## OH-terminated amorphous SiO2 (4.1 OH nm⁻²), etch step (*O)3Si(OH) + H2O(g) + NH3(g) → (*O)2Si(OH)2 + *OH + NH3(g) (H2O breaking the Si-O back bond, with NH3 as the proton's relay), at the Si that starts bonded to O at 1.59, O at 1.62, O at 1.64 and O at 1.65 Å, whose 1.62 Å bond breaks, 1.45 nm² cell
r2SCAN+rVV10 results
remark: one patch of a glass that a learned potential made; one site of one small amorphous model; the surface is metastable, as it has a lower form
HOMO level of the slab before the etch step (E_vac = 0): -8.14 eV
vacuum-aligned LUMO level of the starting slab: -1.94 eV
E_HOMO of the reacted slab (E_vac = 0, any gas product removed): -8.24 eV
vacuum-aligned lowest unoccupied level of the product slab, free of gaseous products: -1.89 eV